[LAK on r2SCAN geometries] InGaZnO₄ (amorphous, low density, 4.75 g/cm³), O atom (bonded to 1 In and 2 Zn; 3.60 Å from the defect) at an O vacancy holding one H (charge +1; as H on metal; the missing O was bonded to 2 In and 1 Ga; nearest metals Ga at 1.7 Å, In at 2.1 Å, Zn at 3.3 Å, In at 3.4 Å and In at 3.6 Å) (remark: such values missed their lab check; a learned potential made the glass; includes a lasting rearrangement of the glass): ¹⁷O C_Q = 3.54 MHz
[DFT-r2SCAN] amorphous indium-zinc oxide (1:3 In:Zn), O atom (bonded to 1 In and 3 Zn; 2.66 Å from the defect) at an O vacancy holding one H (charge +1; as H on metal; the missing O was bonded to 1 In and 3 Zn; nearest metals Zn at 1.7 Å, In at 2.1 Å, Zn at 2.2 Å, Zn at 2.5 Å and Zn at 3.1 Å) (remark: such values missed their lab check; a learned potential made the glass): ¹⁷O C_Q = 2.95 MHz, EFG asymmetry parameter η = 0.38
[r2SCAN with semicore states] amorphous mixed oxide of indium, gallium and zinc in the atomic proportions 2:1:1, O atom (bonded to 1 In and 2 Zn at 1.88 to 2.09 Å), defect-free, quenched sample 3 (remark: such values missed their lab check; a learned potential made the glass): ¹⁷O C_Q = 4.10 MHz
[DFT-r2SCAN] amorphous In-Ga-Zn oxide (In:Ga:Zn = 4:2:3), O atom (bonded to 3 In and 1 Zn; 3.11 Å from the defect) at an O vacancy holding one H (charge -1; as H on metal; the missing O was bonded to 3 In and 1 Zn; nearest metals In at 1.9 Å, In at 2.2 Å, In at 2.2 Å, In at 2.4 Å and Zn at 2.9 Å) (remark: such values missed their lab check; a learned potential made the glass; it may ionize in a larger cell; metals trap two of the electrons, and in HSE06 such forms are almost never as stable as charge +1): ¹⁷O C_Q = 2.24 MHz, EFG asymmetry parameter η = 0.51
[LAK on r2SCAN geometries] In₂O₃ (amorphous), O atom (bonded to 4 In; 3.05 Å from the defect) at an O vacancy holding two H (charge 0; as two H on metals; the missing O was bonded to 4 In; nearest metals In at 2.0 Å, In at 2.2 Å, In at 2.3 Å, In at 2.6 Å and In at 3.7 Å) (remark: such values missed their lab check; a learned potential made the glass): ¹⁷O C_Q = -2.07 MHz
[LAK on r2SCAN geometries] amorphous In-Ga-Zn oxide (In:Ga:Zn = 10:1:1), O atom (bonded to 2 In and 1 Zn at 1.90 to 2.12 Å), defect-free, quenched sample 1 (remark: such values missed their lab check; a learned potential made the glass): ¹⁷O C_Q = -3.72 MHz
[HSE06 on r2SCAN geometries] amorphous mixed oxide of indium, gallium and zinc in the atomic proportions 3:1:1, O atom (bonded to 3 In and 1 Zn; 3.79 Å from the defect) at interstitial H (charge +1; as a hydroxyl; nearest metals In at 2.4 Å, In at 2.5 Å, In at 2.6 Å, Ga at 3.1 Å and In at 3.1 Å) (remark: such values missed their lab check; a learned potential made the glass): ¹⁷O C_Q = 2.00 MHz
[LAK on r2SCAN geometries] amorphous mixed oxide of indium, gallium and zinc in the atomic proportions 2:3:1, O atom (neighbours Ga at 1.83 Å (which has 4 O), Zn at 1.95 Å (4 O), Zn at 1.98 Å (4 O); 2.85 Å from the defect) at an O vacancy holding one H (charge -1; as H on metal; the missing O was bonded to 1 In, 2 Ga and 1 Zn; nearest metals Zn at 1.5 Å, Ga at 1.8 Å, Ga at 2.1 Å, Zn at 2.6 Å and In at 3.6 Å) (remark: such values missed their lab check; a learned potential made the glass; metals trap two of the electrons, and in HSE06 such forms are almost never as stable as charge +1): ¹⁷O C_Q = 4.86 MHz, EFG asymmetry parameter η = 0.24
[LAK on r2SCAN geometries] amorphous mixed oxide of indium, gallium and zinc in the atomic proportions 2:2:1, O atom (bonded to 2 In and 1 Ga at 1.94 to 2.20 Å), defect-free, quenched sample 8 (remark: such values missed their lab check; a learned potential made the glass): ¹⁷O C_Q = 4.26 MHz
[DFT-r2SCAN] amorphous indium-zinc oxide (1:1 In:Zn), O atom (bonded to 3 In and 1 Zn; 3.92 Å from the defect) at an O vacancy holding one H (charge -1; as H on metal; the missing O was bonded to 4 In; nearest metals In at 1.9 Å, In at 2.1 Å, In at 2.3 Å, In at 2.6 Å and Zn at 3.1 Å) (remark: such values missed their lab check; a learned potential made the glass; it may ionize in a larger cell; metals trap two of the electrons, and in HSE06 such forms are almost never as stable as charge +1): ¹⁷O C_Q = -2.14 MHz, EFG asymmetry parameter η = 0.76
[DFT-r2SCAN] amorphous mixed oxide of indium, gallium and zinc in the atomic proportions 1:3:2, O atom (bonded to 1 In, 2 Ga and 1 Zn; 3.34 Å from the defect) at an O vacancy holding two H (charge +2; as one H on metal and a hydroxyl; the missing O was bonded to 1 Ga and 3 Zn; nearest metals Ga at 1.7 Å, Zn at 2.1 Å, Zn at 2.2 Å, Zn at 2.7 Å and Ga at 3.0 Å) (remark: such values missed their lab check; a learned potential made the glass; includes a lasting rearrangement of the glass): ¹⁷O C_Q = 3.64 MHz, EFG asymmetry parameter η = 0.21
[HSE06 on r2SCAN geometries] amorphous indium-gallium oxide (1:1 In:Ga), O atom (bonded to 2 In and 1 Ga; 3.96 Å from the defect) at interstitial H (charge +1; as a hydroxyl; nearest metals In at 2.6 Å, Ga at 2.8 Å, In at 2.8 Å, Ga at 3.0 Å and Ga at 3.0 Å) (remark: such values missed their lab check; a learned potential made the glass): ¹⁷O C_Q = 5.56 MHz
[HSE06 on r2SCAN geometries] amorphous gallium-zinc oxide (1:1 Ga:Zn), O atom (bonded to 2 Ga and 2 Zn; 3.67 Å from the defect) at an O vacancy (charge 0; the missing O was bonded to 2 Ga and 2 Zn; nearest metals Zn at 1.7 Å, Ga at 1.8 Å, Ga at 1.8 Å, Zn at 2.6 Å and Zn at 3.1 Å) (remark: such values missed their lab check; a learned potential made the glass): ¹⁷O C_Q = -3.37 MHz
[HSE06 on r2SCAN geometries] amorphous mixed oxide of indium, gallium and zinc in the atomic proportions 2:1:2, O atom (bonded to 2 In and 2 Zn at 1.94 to 2.26 Å) (the lower in coupling of 2 such), defect-free, quenched sample 1 (remark: such values missed their lab check; a learned potential made the glass; the sign means little, as η is near 1): ¹⁷O C_Q = -2.06 MHz
[HSE06 on r2SCAN geometries] amorphous mixed oxide of indium, gallium and zinc in the atomic proportions 1:4:1, O atom (bonded to 2 In and 1 Ga; 3.99 Å from the defect) at an O vacancy holding one H (charge -1; as H on metal; the missing O was bonded to 1 In and 2 Ga; nearest metals Ga at 1.4 Å, In at 1.9 Å, Ga at 2.1 Å, In at 3.4 Å and Ga at 3.5 Å) (remark: such values missed their lab check; a learned potential made the glass; metals trap two of the electrons, and in HSE06 such forms are almost never as stable as charge +1): ¹⁷O C_Q = 4.80 MHz
[HSE06 on r2SCAN geometries] amorphous mixed oxide of indium, gallium and zinc in the atomic proportions 1:1:4, O atom (bonded to 4 Zn; 2.94 Å from the defect) at interstitial H (charge -1; as a hydroxyl; nearest metals Ga at 2.4 Å, Zn at 2.5 Å, Zn at 2.6 Å, Ga at 2.8 Å and Ga at 3.0 Å) (remark: such values missed their lab check; a learned potential made the glass; it may ionize in a larger cell; metals trap two of the electrons, and in HSE06 such forms are almost never as stable as charge +1): ¹⁷O C_Q = -2.63 MHz
[HSE06 on r2SCAN geometries] amorphous mixed oxide of indium, gallium and zinc in the atomic proportions 1:2:1, O atom (bonded to 2 In and 1 Ga; 2.71 Å from the defect) at an O vacancy holding one H (charge -1; as H on metal; the missing O was bonded to 1 In, 1 Ga and 1 Zn; nearest metals In at 2.0 Å, Zn at 2.1 Å, Ga at 2.6 Å, Ga at 3.2 Å and Zn at 3.5 Å) (remark: such values missed their lab check; a learned potential made the glass; metals trap two of the electrons, and in HSE06 such forms are almost never as stable as charge +1; includes a lasting rearrangement of the glass): ¹⁷O C_Q = 5.26 MHz
[DFT-r2SCAN] amorphous indium-gallium oxide (3:1 In:Ga), O atom (bonded to 4 In; 3.47 Å from the defect) at an O vacancy (charge +2; the missing O was bonded to 2 In and 1 Ga; nearest metals In at 2.4 Å, In at 2.5 Å, Ga at 3.0 Å, In at 3.2 Å and Ga at 3.4 Å) (remark: such values missed their lab check; a learned potential made the glass): ¹⁷O C_Q = 3.64 MHz, EFG asymmetry parameter η = 0.10
[r2SCAN with semicore states] amorphous mixed oxide of indium, gallium and zinc in the atomic proportions 3:2:1, O atom (bonded to 1 In, 2 Ga and 1 Zn at 1.92 to 2.37 Å), defect-free, quenched sample 1 (remark: such values missed their lab check; a learned potential made the glass): ¹⁷O C_Q = 2.88 MHz
[LAK on r2SCAN geometries] amorphous mixed oxide of indium, gallium and zinc in the atomic proportions 1:1:2, O atom (bonded to 3 In at 2.06 to 2.13 Å), defect-free, quenched sample 1 (remark: such values missed their lab check; a learned potential made the glass): ¹⁷O C_Q = 3.95 MHz
[r2SCAN with semicore states] amorphous In-Zn oxide (In:Zn = 2:1), O atom (bonded to 4 In at 2.06 to 2.23 Å), defect-free, quenched sample 1 (remark: such values missed their lab check; a learned potential made the glass): ¹⁷O C_Q = -2.30 MHz
[HSE06 on r2SCAN geometries] amorphous gallium-zinc oxide (1:2 Ga:Zn), O atom (bonded to 2 Ga and 1 Zn; 3.09 Å from the defect) at an O vacancy (charge +2; the missing O was bonded to 1 Ga and 2 Zn; nearest metals Zn at 2.5 Å, Zn at 2.5 Å, Ga at 2.9 Å, Ga at 3.1 Å and Ga at 3.4 Å) (remark: such values missed their lab check; a learned potential made the glass; includes a lasting rearrangement of the glass; the sign means little, as η is near 1): ¹⁷O C_Q = -4.58 MHz
[HSE06 on r2SCAN geometries] amorphous mixed oxide of indium, gallium and zinc in the atomic proportions 5:1:6, O atom (bonded to 2 In and 1 Zn; to 2 In and 2 Zn without the defect; 2.28 Å from the defect) at an O vacancy holding one H (charge +1; as H on metal; the missing O was bonded to 1 In, 1 Ga and 1 Zn; nearest metals Zn at 1.8 Å, Ga at 2.0 Å, In at 2.7 Å, Zn at 3.3 Å and Zn at 3.4 Å) (remark: such values missed their lab check; a learned potential made the glass): ¹⁷O C_Q = 5.23 MHz
[r2SCAN with semicore states] Ga₂O₃ (amorphous), O atom (bonded to 3 Ga at 1.85 to 1.98 Å), defect-free, quenched sample 2 (remark: such values missed their lab check; a learned potential made the glass): ¹⁷O C_Q = 3.90 MHz